Computed values

LiN3 (space group C2/m) by r2SCAN meta-GGA -> elastic constant C33 150 GPa, elastic constant C44 3.7 GPa, elastic constant C66 22.5 GPa
LB4 (space group I41cd, no. 110) by revPBE+D3 -> elastic constant C33 46.5 GPa, elastic constant C44 53.4 GPa, elastic constant C66 48.0 GPa [experiment: C33 55.4 GPa (tetragonal), C44 57.3 GPa (tetragonal), C66 46.4 GPa (tetragonal)]
iron(II) metasilicate (space group Pbca, no. 61) by r2SCAN+rVV10 -> elastic constant C33 139 GPa, elastic constant C44 57.4 GPa, elastic constant C66 60.2 GPa
K2Mg(CO3)2 (space group R-3m) by r2SCAN0 -> elastic constant C33 65.8 GPa, elastic constant C44 11.0 GPa, elastic constant C66 64.4 GPa
cubic zirconium(IV) carbide by optB88-vdW -> elastic constant C33 468 GPa, elastic constant C44 153 GPa, elastic constant C66 153 GPa [experiment: C44 159.3 GPa (rock salt, single crystal)]
β-silver monoiodide by rev-vdW-DF2 -> elastic constant C33 42.7 GPa, elastic constant C44 3.7 GPa, elastic constant C66 3.8 GPa [experiment: C33 35.4 GPa (wurtzite, 298 K), C44 3.73 GPa (β, single crystal, 298 K, constant electric field), C66 3.99 GPa (wurtzite, 298 K)]
gupeiite (triiron silicide) by revPBE+D3 -> elastic constant C33 311 GPa, elastic constant C44 172 GPa, elastic constant C66 172 GPa [experiment: C44 135.55 GPa (DO3)]
gadolinium hexaboride (space group Pm-3m, no. 221) by AM05 -> elastic constant C33 477 GPa, elastic constant C44 48.9 GPa, elastic constant C66 48.9 GPa [experiment: C44 42 GPa (single crystal, 200 K, ultrasonic)]